Pd1 Sr4 Zn3 in Pmm2, neutral Sr-site vacancy (next to 4 Pd, 6 Sr and 3 Zn), 32 atoms per supercell
functional: HSE
density of electronic states g(E) within roughly 0.4 eV on either side of the Fermi level: 0.563 states/eV per atom

(110) orthorhombic barium vanadium trisulfide surface, film 5.7 angstroms in thickness
functional: HISS
remark: doubtful
ionisation energy: 4.70 eV

InBi in P4/nmm, Te substituting for In, 1 in 16
functional: GGA-PBEsol
remark: doubtful: it relaxed to a cell whose proportions differ from the given one's by over 8%
density of electronic states g(E) within roughly 0.4 eV on either side of the Fermi level: 0.395 states/eV per atom

Ca1 Cu2 O4 in Pmna
functional: GGA-PBEsol
calculated largest energy gap near the Fermi level: 0.815 eV
calculated highest occupied to lowest unoccupied eigenvalue gap: 0.815 eV

ordered Mg<sub>0.375</sub>Cd<sub>0.25</sub>Zn<sub>0.375</sub>Se in Pm, Al replacing Zn (site 2 of 3), 1-in-6 replacement
functional: r2SCAN+D3(BJ)-ATM
remark: doubtful
substitution energy E<sub>sub</sub>: 1.13 eV

Mo1 Nb1 in P4/nmm
functional: r²SCAN
mean atomic volume: 16.7 Å3/atom

(10-10) Ca1 O2 Zn1 surface in P3<sub>1</sub>21, film 11.0 angstroms in thickness
functional: HISS
ionisation energy: 6.25 eV

Al3 Li2 Ni1 Zr3 in P-62m
functional: PBEsol+DMFT
largest persistent d-electron local moment in the paramagnet: 0.038 Bohr magnetons
maximum instantaneous local moment of a d shell: 0.998 Bohr magnetons
quasiparticle mass enhancement: 1.011

F6 Ge1 Hg1 in R-3, neutral Li at an interstitial site, 32-atom cell, μ<sub>i</sub> = μ<sub>i</sub>(pure element)
functional: PET-MAD-S 1.6 (machine-learned potential)
E<sub>f</sub>: -3.88 eV

Be2HgZnTe4 in P3m1, (11-20) surface, 8.3 Å film
functional: HISS
ionisation energy: 5.94 eV

(010) Ag5 Bi1 Pd6 surface in Cmmm, film 6.2 angstroms in thickness
functional: r²SCAN
calculated bandgap energy: 0.00 eV

LaScPt2O8 in P-1
functional: r²SCAN
mean atomic volume: 13.7 Å3/atom